First-principles data

the reaction Ti(CH3)(NH)Cl3* → Ti(CH3)Cl3* + NH* on N/Ti-terminated TiN(100) was studied in optB88-vdW//rev-vdW-DF2 (remark: this method puts whole depositions too far uphill), where its reaction energy E_rxn, non-interacting separate adsorbates equals 0.46 eV.